* GaCl3 on unpassivated, bare Rh(111), coverage 1.01 per nm², intact: vdW-DF2 (remark: at best metastable, as a reacted form is lower in r2SCAN+rVV10) min. d(Ga–Rh), adsorbate Ga to surface Rh 2.45 Å